Simulation summary

optB88-vdW run on rhombohedral InGeBr3 (10-11) surface (space group R-3), 12.2 Å film finished: electron affinity = 3.68 eV
r²SCAN+SOC run on rhombohedral Y8As4P3S (space group R-3m), neutral arsenic antisite on the phosphorus site (AsP), 32-atom cell, from the pure elements (remark: doubtful: it includes the strain energy of another functional's geometry) finished: defect formation energy = 0.14 eV
SCAN+rVV10 run on orthorhombic V2TaNbO8 (010) surface (space group Immm), 9.8 Å film finished: work function = 4.67 eV
r2SCAN run on Nb3Te4 (space group P63/m), Zr substituting for Nb, 1 in 12 finished: density of states within about 0.4 eV of the Fermi level = 0.401 states/eV per atom
HSE06 run on trigonal Yb3Si5 (space group P31m), zinc on the silicon site (ZnSi) (3-fold site), 1 in 15 finished: density of states within about 0.4 eV of the Fermi level = 0.413 states/eV per atom
HSE03 run on tetragonal Ca3SnSe4 (110) surface (space group P4/mmm), 5.9 Å film finished: calculated smallest direct gap = 2.148 eV
LDA run on monoclinic SnGeS3 (space group P2_1/c), nanosheet, 1 layer finished: ionization energy = 5.74 eV
LDA run on Nb5Co6Pt (space group Immm) finished: density of states within about 0.4 eV of the Fermi level = 1.102 states/eV per atom